| Compound | Symmetry | Theory | Compression modulus [GPa] |
|---|---|---|---|
| Mn4FeGe | Cm | DFT-r2SCAN | 79 |
| Sc2Fe3Ir | R-3m | DFT-r2SCAN | 144 |
| terbium nickel germanide (Tb₃Ni₆Ge₂) | #229 | DFT-r2SCAN | 122 |
| barium gallium arsenide (BaGa₂As₂) | #14 | DFT-r2SCAN | 43 |
| tantalum iron boride (TaFeB₃) | #63 | DFT-r2SCAN | 269 |
| scandium silicide (ScSi₃) | #63 | DFT-r2SCAN | 97 |
| Ta₂As₄O₁₁ | #2 | DFT-r2SCAN | 36 |
| Zr2Al3 | Fdd2 | DFT-r2SCAN | 115 |
| gadolinium copper oxide (GdCuO₃) | #167 | r2SCAN+U | 186 |
| HgAg₂GeTeSe₃ | #8 | DFT-r2SCAN | 42 |
| lanthanum gallium selenide (LaGaSe₂) | #6 | DFT-r2SCAN | 62 |
| Ag2CdGeTe2S2 | C2 | r2SCAN+rVV10 | 48 |
| chromium tungsten molybdenum fluoride (Cr₈WMo₇F₄₈) | #148 | r2SCAN+U | 32 |
| Hf₄Rh₅Ir intermetallic | #12 | DFT-r2SCAN | 212 |
| barium calcium oxide (BaCaO₂) | #62 | DFT-r2SCAN | 84 |
| Ge2Sb2Se5 | P21/m | r2SCAN+rVV10 | 32 |
| GdFeO3-type ZrBaS₃ | - | r2SCAN+rVV10 | 79 |
| niobium iridium germanide (NbIrGe) | #62 | DFT (LDA) | 257 |
| strontium neodymium copper sulfide (SrNdCuS₃) | #62 | DFT-r2SCAN | 56 |
| Ca₂Mg₂Zn₁₅ intermetallic | #166 | DFT-r2SCAN | 72 |
| NiTeO4 | P21/c | DFT-r2SCAN | 167 |
| Ag₄TeSe₅ | #87 | DFT-r2SCAN | 68 |
| barium zinc rhenium oxide (Ba₂ZnReO₆) | #225 | DFT-r2SCAN | 143 |
| niobium zinc gallium carbide (Nb₃₆ZnGa₁₇C₁₈) | #187 | DFT-r2SCAN | 186 |